DFT results

formula, symmetry, system, functional, remark, result
interstitial H beneath the N-terminated (10-11) surface of ε-TaN, -, "least tightly bound of 8 adsorbed H per cell (9.5 per nm²), incorporated at its most favorable site 2.15 to 4.3 Å into the slab, with the others kept on the surface", rev-vdW-DF2, this method missed its lab check on pure metals, energy relative to the H adatom 0.83 eV
"hydroxylated m-HfO2(-111) slab carrying 2.3 terminal OH, 2.3 bridging OH and 2.3 H2O per square nanometre", -, "reaction O-H* + BCl3 → O-BCl2* + HCl (first ligand exchange), calculated in a cell of 1.31 square nanometers", r²SCAN+rVV10, other bonds change too, TS bond length of the new H-Cl bond 1.96 Å; TS bond length of the new B-O bond 1.38 Å; saddle-point distance R(O···H) of the bond broken in the reaction 1.01 Å; saddle-point distance R(B···Cl) of the bond broken in the reaction 2.73 Å; lower bound on the imaginary barrier frequency ω‡ 202 1/cm
excess P atom in non-crystalline Ru80P20, -, "seeded in the largest open-volume sites and relaxed, site-averaged", DFT (r2SCAN), a learned potential made the glass, "Bader partial charge of phosphorus at the transition state of the lowest-activation-energy hop -0.11 e; QTAIM atomic volume of P at the saddle point of the hop with the smallest migration barrier 12.0 Å³; μ(P) at the saddle point, lowest-barrier hop 0 μ_B; first-neighbor distance of P at the saddle of the hop with the lowest activation energy 2.25 Å"
the aqueous cleavage of the Ge-Si bond of Ge(SiH3)(OH)2-SiH3 (a cluster model of SiGe) by HF, -, "4 further explicit waters, etchant at 1 mol/L, direct path with no adduct", ωB97M-V/SMD//B3LYP-D4, this method missed its lab check; ωB97M-V's barriers for Ge and SiGe are far above those from measured etch rates, "in vacuo electronic energy contribution to the free energy of activation at 25 °C 73.9 kJ/mol; continuum solvation contribution to the Gibbs energy of activation at 25 °C 22.3 kJ/mol; ΔZPE term of the free-energy barrier ΔG‡ at 25 °C -7.2 kJ/mol; thermal enthalpy correction to ΔG‡ (excluding ZPE) at 25 °C -2.8 kJ/mol; entropic component of the activation free energy (−TΔS, 25 °C) 60.9 kJ/mol"
silicon vacancy near the interface between SiO2 and Si(001) in model 3, -, "7.6 Å into the Si from interface 1, at a site bonded to 4 Si", HISS, one site in one model; the same calculation in HSE06 missed its lab check, "spacing of the (q/q−1) and (q+1/q) charge transition levels, U_eff = ε(q/q−1) − ε(q+1/q), at q = +1 0.59 eV; spacing of the (q/q−1) and (q+1/q) charge transition levels, U_eff = ε(q/q−1) − ε(q+1/q), at q = 0 0.39 eV; spacing of the (q/q−1) and (q+1/q) charge transition levels, U_eff = ε(q/q−1) − ε(q+1/q), at q = -1 0.46 eV"
the reaction Co(tmeda)Cl2* → Co(CH3N(CH2)CH2CH2N(CH3)CH3)Cl2* + H* on Co/Si-terminated CoSi(100) precovered with 14.1 Si per nm², -, "1.56 nm² cell, tmeda: tetramethylethylenediamine", rev-vdW-DF2, the surface itself rearranges, "TS C···H distance (bond cleavage) 2.02 Å; imaginary frequency of the transition state (magnitude, rigid slab) 127 1/cm; net Bader charge of the adsorbate at the transition state -1.04 e; zero-point energy correction to the forward activation energy -0.19 eV"
pristine TiN(100), -, "ordered monolayer of the carboxylic acid C8H8O2 (R-COOH → RCOO* + ½ H2, R = benzyl), 4.48 molecules per square nanometre, with 2 in the computational cell", rev-vdW-DF2, this kind of calculation missed its lab check; such changes were mostly too negative, work function change upon coating 0.27 eV
WSi2, I4/mmm, "V migration by the vacancy mechanism, on W's site, paired with a vacancy of W", optB86b-vdW on r²SCAN geometries, not checked against measurements; may not be converged with the cell's size, solute–vacancy binding energy (positive = attractive) -0.03 eV
"polar orthorhombic (Pca21) HfO2 with Y on 12.5% of the cation sites, Ge on 6.25% of the cation sites and compensating vacancies on 3.12% of the O sites", -, "stress-free, one quasi-random Hf26Y4Ge2O62 cell, single domain, axis 1 the long one and 3 along the polarization as counted from fluorite", hybrid DFT (HSE06), not checked against measurements; functionals disagree widely, piezoelectric stress constant e33 -0.90 C m⁻²
"indium zinc oxide (amorphous, 1 In per 1 Zn)", -, "Zn atom (bonded to 4 O; 2.48 Å from the defect) at interstitial H (charge -1; as a hydroxyl; nearest metals Zn at 2.5 Å, Zn at 2.6 Å, Zn at 2.7 Å, In at 2.9 Å and Zn at 3.2 Å)", DFT (r2SCAN), "not checked against measurements; a learned potential made the glass; it may ionize in a larger cell; metals trap two of the electrons, and in HSE06 such forms are almost never as stable as charge +1; without the cell's charged background, about 0.2 eV higher per unit of positive charge; with the core hole its sign may differ", initial-state zinc 1s core-electron binding energy minus its mean value in the film without defects 0.29 eV; change in the atom's initial-state Zn 1s binding energy on introducing the defect 0.06 eV
"initially bare NbN(100), after replacing 1.3 N per nm² by 3 Cl each", -, "reaction N(surface) + 3 HCl(g) → 3 Cl(surface) + NH3(g), 0.78 nm² cell", rev-vdW-DF2//r²SCAN+rVV10, not checked against measurements, mean energy of reaction for building up this coverage from zero -3.50 eV
"single H2O on free-standing 1L h-BN (one molecule) with a 13-atom vacancy of the three hexagons about one B, each of the 9 rim atoms bonded to one H", -, -, rev-vdW-DF2 on r²SCAN+rVV10 geometries, "r2SCAN+rVV10 missed its lab check on the few such cases measured; partly strain, at r2SCAN+rVV10's lattice constant", translocation barrier measured from the physisorption minimum 0.013 eV
"orthorhombic antipolar Hf0.5Zr0.5O2 (space group No. 61, Pbca) containing calcium on 3.12% and tantalum on 6.25% of its cation sites", -, "zero external stress, random alloy modelled by one Zr15Hf14Ta2CaO64 SQS", DFT (PBEsol), not checked against measurements, energy relative to the polar orthorhombic Pca2_1 phase -14.6 meV per formula unit
zinc blende BAs, -, "point defect Ni(B), ground-state configuration in each charge state", DFT (r2SCAN), not checked against measurements, "lowest diagonal component of the elastic dipole tensor in its principal axes, for charge state -1 and a Fermi level at the valence band edge (positive if it swells the crystal) 5.6 eV; middle of the three eigenvalues of the elastic dipole P, charge state q = -1, Fermi level pinned at the VBM, P > 0 for expansion 6.2 eV; P1 in the -1 charge state for EF = Ev (elastic dipole principal values ordered P1 ≥ P2 ≥ P3, positive for dilatation of the crystal) 15.0 eV"
O at the coincidence interface of Ir(111) with N-terminated WC-type TaN(0001), -, "most stable interstitial site that displaces no host atom, one solute atom per 1.02 nm², matched at 16:13 surface cells, rotated by 13.9°, TaN strained by 2.7% and 2.7%", DFT (r2SCAN), "not checked against measurements; an idealized interface, with no sites tried inside the TaN", energy change on moving the solute from a substitutional site in bulk Ir to the segregation site -2.21 eV
interstitial H near the interface of pseudomorphic Ge on Si(001), -, "0.0 Å into the Si from interface 1, bonded to 1 Ge + 1 Si at charge +1, bonded to 1 Si at charge -1", DFT (r2SCAN), one site in one model; one charge is only metastable; the same calculation in HSE06 missed its lab check, +1/0 trap level above the germanium valence band edge -0.02 eV; +1/-1 trap level above the germanium valence band edge -0.28 eV; 0/-1 trap level above the germanium valence band edge -0.53 eV